Within ωB97M(2) with measured sublimation enthalpies, the reaction Rh(C2H4)2(acac)(g) + 19/4 O2(g) → Rh(s) + 2 C2H4(g) + 3 CO2(g) + 2 CO(g) + 7/2 H2O(g) (acac: acetylacetonate) (remark: the same calculation in ωB97M-V missed its lab check) is found to have a change in enthalpy on reaction, ΔH, at 298 K of -18.97 eV.

the reaction 1/2 [RhCl(CO)2]2(g) + 4/3 SiH3CH3(g) → RhSi(s) + 1/3 SiHCl3(g) + 2 CO(g) + 11/6 H2(g) + 4/3 CH3(g) was studied in ωB97M(2) with measured sublimation enthalpies and rev-vdW-DF2's formation energy of the solid (remark: the same calculation in ωB97M-V missed its lab check), where its change in enthalpy on reaction, ΔH, at 298 K equals 1.37 eV.